First-principles data

According to optB88-vdW, La<sub>Ta</sub> (site 2 of 2) in 1T'-TaTe<sub>2</sub> (space group C2/m, no. 12) (5.56% La substitution) (remark: doubtful: the cells may differ in a second way, such as a distortion that only some of them made, so their differences needn't come from the stated change) has a D(E) averaged from about 0.4 eV below to about 0.4 eV above E<sub>F</sub> of 0.436 states/eV per atom.

According to DFT-HSE06, the (110) surface of Pt3Ni5 (space group P4/mmm) (9.4 Å film) has a D(E) averaged from about 0.2 eV below to about 0.2 eV above E<sub>F</sub> of 0.236 states/eV per atom, a near-E<sub>F</sub> spin polarization of -5.84 % and a highest spin moment of any atom of 1.365 μB.

At the MS-PBEl level, Ba<sub>Sr</sub> in Ru<sub>2</sub>SrBGe<sub>2</sub> (space group P4/mmm, no. 123) (site fraction 1/4) (remark: doubtful: it includes the strain energy of another functional's geometry) shows a substitution energy of 0.27 eV.

At the DFT-r2SCAN level, neutral V<sub>Pd</sub> in PdK<sub>2</sub>O<sub>2</sub> (space group Cmc2<sub>1</sub>, no. 36) (relative to the pure elements, supercell of 30 atoms) shows an energy of formation of 2.49 eV.

According to SCAN+rVV10, a neutral La-on-Mg antisite in MgLa2Ge2 (space group P4/mbm) (30-atom cell, from the pure elements) (remark: doubtful: it includes the strain energy of another functional's geometry) has an energy of formation of 0.37 eV.

At the DFT-PBEsol level, the (110) surface of Pt2Pd2Sn (space group C2/m) (10.2 Å film) shows a D(E) averaged from about 0.2 eV below to about 0.2 eV above E<sub>F</sub> of 0.797 states/eV per atom.

At the r2SCAN+SOC level, Cl<sub>Se</sub> (site 1 of 3) in α-As<sub>2</sub>Se<sub>3</sub> (site fraction 1/24) (remark: doubtful: it includes the strain energy of another functional's geometry) shows a substitution energy of 0.41 eV.

According to DFT-r2SCAN, V4CoRh5Pt2 (space group C2/m) has a calculated density of 12.02 g cm⁻³, an average nearest-neighbor distance of 2.613 Å, an a-axis lattice constant of 7.547 Å, a cell parameter along the b axis of 7.430 Å, a lattice parameter c of 6.053 Å and a cell angle beta (conventional cell) of 108.1 deg.

According to DFT-HSE06, Li<sub>Si</sub> in Ru<sub>2</sub>Si (space group Pnma, no. 62) (site fraction 1/8) has a D(E) averaged from about 0.4 eV below to about 0.4 eV above E<sub>F</sub> of 0.572 states/eV per atom.

According to mBJ, GaLiS<sub>2</sub> (space group I-42d, no. 122) has an onset energy of strong light absorption (abs. coeff. 10/μm) of 4.890 eV, a R(589 nm) of 12.79 %, a n(589 nm) of 2.113, an extinction coefficient at 589 nm of 0.000, a n(193 nm) of 2.724 and an extinction coefficient at 193 nm of 1.148.

At the DFT-PBEsol level, neutral V<sub>La</sub> (site 4 of 5) in Al<sub>3</sub>La<sub>12</sub>Mg (space group P4/mmm, no. 123) (relative to the pure elements, supercell of 32 atoms) shows an energy of formation of 1.41 eV.

At the DFT-HSE06 level, neutral P<sub>Sb</sub> in La<sub>4</sub>SbP<sub>2</sub>Se (space group P2/m, no. 10) (relative to the pure elements, supercell of 32 atoms) (remark: doubtful: it includes the strain energy of another functional's geometry) shows an energy of formation of -0.59 eV.

At the r2SCAN+rVV10 level, N<sub>C</sub> (site 6 of 8) in TiSi<sub>7</sub>C<sub>8</sub> (space group Cm, no. 8) (site fraction 1/16) (remark: doubtful: the moment doesn't fit the electron count, so bands are partly filled on this k-mesh) shows a net spin magnetization integrated over the cell of 0.826 μB and a highest spin moment of any atom of 0.254 μB.

According to DFT-r2SCAN, PdMnTe<sub>4</sub> (space group C2/m, no. 12) (remark: doubtful) has an atomic volume of 26.3 Å³/atom.

At the HISS level, a film, in (100) orientation, of NiTiBaAs<sub>2</sub> (thickness of about 12 Å, with substitution of the outermost Ti by Ta) (remark: doubtful: the run may have ended in a false, metastable or unconverged electronic or spin state) shows a net magnetic moment μ of 0.10 μB per atom.

According to DFT-r2SCAN, neutral F<sub>i</sub> in AlScMgO<sub>4</sub> (space group Imma, no. 74) (relative to the pure elements, supercell of 28 atoms) has an energy of formation of 0.95 eV.

At the DFT-HSE06 level, Cu<sub>4</sub>Ag<sub>4</sub>PO<sub>5</sub> (space group C2, no. 5) (dopants far apart) (remark: doubtful: it includes the strain energy of another functional's geometry) shows a pairwise interaction energy ΔE<sub>int</sub> (positive = repulsive) of -5.176 eV.

At the DFT-HSE06 level, Nb4MnFe3 (space group Im-3m) shows a computed energy gap of 0.00 eV.

At the rMS-RPBEl level, the (110) surface of Sr2Nb2O7 (space group C2/m) (16.9 Å film) (remark: doubtful: it includes the strain energy of another functional's geometry) shows a specific surface energy of 0.34 J/m2.

According to DFT (LDA), the (110) surface plane of Al<sub>4</sub>InRh<sub>5</sub> (space group P4/mmm, no. 123) (8.4 Å slab) (remark: doubtful: it includes the strain energy of another functional's geometry) has a specific surface energy of 2.28 J/m2.

At the DFT-HSE06 level, Sn<sub>2</sub>AgCu<sub>3</sub>S<sub>4</sub>Se<sub>2</sub> (space group P1, no. 1) (remark: doubtful: it includes the strain energy of another functional's geometry) shows a mixing energy relative to Ag<sub>2</sub>SnS<sub>2</sub>Se and Cu<sub>2</sub>SnS<sub>2</sub>Se in the Cmc21 structure of 4.766 meV atom⁻¹.

At the DFT-r2SCAN level, Be<sub>O</sub> (site 1 of 2) in Ni<sub>4</sub>BaO<sub>8</sub> (space group R-3m, no. 166) (site fraction 1/16) (remark: doubtful: a label or description may not fit the structure that was computed) shows an average bond length at the dopant site (3 nearest neighbors) of 1.540 Å.

At the DFT-r2SCAN level, neutral V<sub>B</sub> (3-fold site) in CaB<sub>2</sub>S<sub>4</sub> (space group Cc, no. 9) (relative to the pure elements, supercell of 42 atoms) shows an energy of formation of 2.56 eV.

At the DFT-r2SCAN level, Ga<sub>Al</sub> in AlNi<sub>2</sub>Nb (space group P6<sub>3</sub>/mmc, no. 194) (site fraction 1/8) shows an a-axis lattice constant of 4.017 Å, a lattice parameter c of 7.671 Å, an average bond length at the dopant site (6 nearest neighbors) of 2.419 Å and a change in cell volume per atom of -0.036 %.

At the PET-OMat-S (machine-learned potential) level, the (100) surface of MnB (space group Cmcm) (4.4 Å film) shows a specific surface energy of 3.32 J/m2.

At the DFT-HSE06 level, the (110) surface plane of ZnHf<sub>3</sub>O (space group Cmcm, no. 63) (9.6 Å slab) shows a D(E) averaged from about 0.2 eV below to about 0.2 eV above E<sub>F</sub> of 0.626 states/eV per atom.

At the DFT-PBEsol level, MnCrVTi (space group P4mm, no. 99) shows a D(E) averaged from about 0.2 eV below to about 0.2 eV above E<sub>F</sub> of 0.936 states/eV per atom, a mean magnitude of the group velocity on the Fermi surface of 4.079 10⁵ m/s, a Hill-averaged shear modulus G<sub>H</sub> of 80.50 GPa, a Young's modulus (Voigt–Reuss–Hill average) of 214.8 GPa, an elastic stiffness constant C<sub>11</sub> of 380.4 GPa and an elastic stiffness constant C<sub>12</sub> of 141.2 GPa.

At the DFT-PBEsol level, neutral V<sub>Pd</sub> in PdCa<sub>3</sub>Ba (space group I4mm, no. 107) (25-atom simulation cell) shows a computed electronic gap between occupied and empty levels of 0.000 eV.

According to B3LYP, As<sub>Sb</sub> (11-fold site) in Ru<sub>3</sub>Ti<sub>2</sub>Sb<sub>2</sub> (space group R3m, no. 160) (site fraction 1/14) has a computed largest eigenvalue gap in the neighborhood of the Fermi level of 1.478 eV and a computed electronic gap between occupied and empty levels of 1.478 eV.

At the DFT-HSE06 level, PtNaCsAs<sub>2</sub> (space group C2/c, no. 15) shows a computed largest eigenvalue gap in the neighborhood of the Fermi level of 1.283 eV and a computed electronic gap between occupied and empty levels of 1.283 eV.

At the r2SCAN+rVV10 level, the (100) surface plane of Ga<sub>3</sub>In<sub>2</sub>Sb<sub>5</sub> (space group I-4m2, no. 119) (8.9 Å slab) (remark: doubtful: it includes the strain energy of another functional's geometry) shows a specific surface energy of 0.60 J/m2.

According to rVV10, SnTi<sub>2</sub>ZrSe<sub>8</sub> (space group C2/m, no. 12) has a D(E) averaged from about 0.4 eV below to about 0.4 eV above E<sub>F</sub> of 0.341 states/eV per atom, a Hill-averaged shear modulus G<sub>H</sub> of 16.37 GPa, a Young's modulus (Voigt–Reuss–Hill average) of 42.68 GPa and an isotropic Poisson ratio (VRH) of 0.303.